{"compound": "ZrCo4Ni", "space_group": "F-43m", "method": "DFT (r2SCAN)", "Zr-4d N(E_F) per eV per Zr atom": 0.60, "Co-3d N(E_F) per eV per Co atom": 1.13, "Ni-3d N(E_F) per eV per Ni atom": 1.22}
{"compound": "monoclinic Ba8PtO2", "space_group": "C2/m, #12", "method": "r²SCAN+rVV10", "Ba-5d N(E_F) per eV per Ba atom": 0.62, "Pt-5d N(E_F) per eV per Pt atom": 0.058, "O-2p N(E_F) per eV per O atom": 0.066}
{"compound": "trigonal Pt3Rh2Se10", "space_group": "P-3m1, #164", "method": "r²SCAN+rVV10", "Pt-5d N(E_F) per eV per Pt atom": 0.065, "Rh-4d N(E_F) per eV per Rh atom": 0.51, "Se-4p N(E_F) per eV per Se atom": 0.31}
{"compound": "vacancy-ordered double perovskite Cs2PdI6", "method": "r²SCAN+rVV10", "Pd-4d N(E_F) per eV per Pd atom": 0.034, "I-5p N(E_F) per eV per I atom": 0.14}
{"compound": "trigonal Ce2PaO6", "space_group": "P-3m1, #164", "method": "DFT (r2SCAN)", "Ce-5d N(E_F) per eV per Ce atom": 0.021, "Ce-4f N(E_F) per eV per Ce atom": 2.63, "Pa-6d N(E_F) per eV per Pa atom": 0.016, "Pa-5f N(E_F) per eV per Pa atom": 0.054, "O-2p N(E_F) per eV per O atom": 0.014}
{"compound": "CaYGa", "space_group": "Cmcm", "method": "DFT (r2SCAN)", "Ca-3d N(E_F) per eV per Ca atom": 0.52, "Y-4d N(E_F) per eV per Y atom": 0.91, "Ga-4s N(E_F) per eV per Ga atom": 0.014, "Ga-4p N(E_F) per eV per Ga atom": 0.25}
{"compound": "tetragonal BaMgIrGa2", "space_group": "P4/mmm, #123", "method": "DFT (r2SCAN)", "Ba-5d N(E_F) per eV per Ba atom": 1.10, "Ir-5d N(E_F) per eV per Ir atom": 0.47, "Ga-4s N(E_F) per eV per Ga atom": 0.013, "Ga-4p N(E_F) per eV per Ga atom": 0.27}
{"compound": "orthorhombic Zr6Ru5Pt", "space_group": "Immm, #71", "method": "DFT (r2SCAN)", "Zr-4d N(E_F) per eV per Zr atom": 0.53, "Ru-4d N(E_F) per eV per Ru atom": 0.52, "Pt-5d N(E_F) per eV per Pt atom": 0.72}
{"compound": "monoclinic RbCuTiTe2Se", "space_group": "P21/m, #11", "method": "r²SCAN+rVV10", "Cu-3d N(E_F) per eV per Cu atom": 0.057, "Ti-3d N(E_F) per eV per Ti atom": 0.51, "Te-5s N(E_F) per eV per Te atom": 0.003, "Te-5p N(E_F) per eV per Te atom": 0.092, "Se-4p N(E_F) per eV per Se atom": 0.070}
{"compound": "trigonal ZnAl2", "space_group": "P-3m1, #164", "method": "DFT (r2SCAN)", "Zn-3d N(E_F) per eV per Zn atom": 0.014, "Al-3p N(E_F) per eV per Al atom": 0.25}
{"compound": "tetragonal Ba3Nb2O5S2", "space_group": "I4/mmm, #139", "method": "DFT (r2SCAN)", "Ba-5d N(E_F) per eV per Ba atom": 0.037, "Nb-4d N(E_F) per eV per Nb atom": 1.02, "O-2p N(E_F) per eV per O atom": 0.049, "S-3p N(E_F) per eV per S atom": 0.057}
{"compound": "tetragonal SrAgAu2Ga", "space_group": "I-4m2, #119", "method": "DFT (r2SCAN)", "Sr-4d N(E_F) per eV per Sr atom": 0.30, "Ag-4d N(E_F) per eV per Ag atom": 0.042, "Au-5d N(E_F) per eV per Au atom": 0.073, "Ga-4s N(E_F) per eV per Ga atom": 0.080, "Ga-4p N(E_F) per eV per Ga atom": 0.60}
{"compound": "hexagonal TmMn6Sn6", "space_group": "P6/mmm, #191", "method": "DFT (r2SCAN)", "Tm-5d N(E_F) per eV per Tm atom": 0.53, "Mn-3d N(E_F) per eV per Mn atom": 0.66, "Sn-5s N(E_F) per eV per Sn atom": 0.024, "Sn-5p N(E_F) per eV per Sn atom": 0.25}
{"compound": "orthorhombic La2MnFeSi4", "space_group": "Amm2, #38", "method": "DFT (r2SCAN)", "La-5d N(E_F) per eV per La atom": 0.33, "La-4f N(E_F) per eV per La atom": 0.084, "Mn-3d N(E_F) per eV per Mn atom": 0.66, "Fe-3d N(E_F) per eV per Fe atom": 0.85, "Si-3p N(E_F) per eV per Si atom": 0.14}
{"compound": "orthorhombic Ba3Ga4Sn4", "space_group": "Immm, #71", "method": "DFT (r2SCAN)", "Ba-5d N(E_F) per eV per Ba atom": 0.43, "Ga-4s N(E_F) per eV per Ga atom": 0.051, "Ga-4p N(E_F) per eV per Ga atom": 0.22, "Sn-5s N(E_F) per eV per Sn atom": 0.049, "Sn-5p N(E_F) per eV per Sn atom": 0.22}
{"compound": "monoclinic V2Zn", "space_group": "P21/m, #11", "method": "DFT (r2SCAN)", "V-3d N(E_F) per eV per V atom": 0.87, "Zn-3d N(E_F) per eV per Zn atom": 0.017}
{"compound": "monoclinic Ni6Cu3Al", "space_group": "P21/m, #11", "method": "DFT (r2SCAN)", "Ni-3d N(E_F) per eV per Ni atom": 0.97, "Cu-3d N(E_F) per eV per Cu atom": 0.27, "Al-3p N(E_F) per eV per Al atom": 0.20}
{"compound": "tetragonal SrRh4In2Ge4", "space_group": "I-42m, #121", "method": "DFT (r2SCAN)", "Sr-4d N(E_F) per eV per Sr atom": 0.12, "Rh-4d N(E_F) per eV per Rh atom": 0.21, "In-5s N(E_F) per eV per In atom": 0.017, "In-5p N(E_F) per eV per In atom": 0.13, "Ge-4s N(E_F) per eV per Ge atom": 0.008, "Ge-4p N(E_F) per eV per Ge atom": 0.13}
{"compound": "tetragonal VAu6Zn", "space_group": "P4/mmm, #123", "method": "DFT (r2SCAN)", "V-3d N(E_F) per eV per V atom": 1.29, "Au-5d N(E_F) per eV per Au atom": 0.088, "Zn-3d N(E_F) per eV per Zn atom": 0.002}
{"compound": "tetragonal YAl8", "space_group": "I4/mmm, #139", "method": "DFT (r2SCAN)", "Y-4d N(E_F) per eV per Y atom": 0.60, "Al-3p N(E_F) per eV per Al atom": 0.25}
{"compound": "orthorhombic Y2Ni9In", "space_group": "Cmmm, #65", "method": "DFT (r2SCAN)", "Y-4d N(E_F) per eV per Y atom": 0.33, "Ni-3d N(E_F) per eV per Ni atom": 0.75, "In-5s N(E_F) per eV per In atom": 0.044, "In-5p N(E_F) per eV per In atom": 0.34}
{"compound": "monoclinic HfTi4Bi", "space_group": "C2/m, #12", "method": "DFT (r2SCAN)", "Hf-5d N(E_F) per eV per Hf atom": 0.84, "Ti-3d N(E_F) per eV per Ti atom": 0.64, "Bi-6s N(E_F) per eV per Bi atom": 0.007, "Bi-6p N(E_F) per eV per Bi atom": 0.083}
{"compound": "monoclinic Fe6Ge5", "space_group": "C2/m, #12", "method": "DFT (r2SCAN)", "Fe-3d N(E_F) per eV per Fe atom": 0.56, "Ge-4s N(E_F) per eV per Ge atom": 0.052, "Ge-4p N(E_F) per eV per Ge atom": 0.15}
{"compound": "orthorhombic Mg3Ga9Al2", "space_group": "Immm, #71", "method": "DFT (r2SCAN)", "Ga-4s N(E_F) per eV per Ga atom": 0.092, "Ga-4p N(E_F) per eV per Ga atom": 0.26, "Al-3p N(E_F) per eV per Al atom": 0.17}